First-principles data

## C6 Ta2 Ti1 W3 [P4mm]
SG4 results
calculated VBM–CBM gap: 0.00 eV

## indium disilicate [C2/m], +1.6% uniaxial strain along [001]
GGA-PBEsol results
energy difference ΔE with respect to the unstrained lattice: 1.294 meV per atom
uniaxial stress (tension positive): 2.339 GPa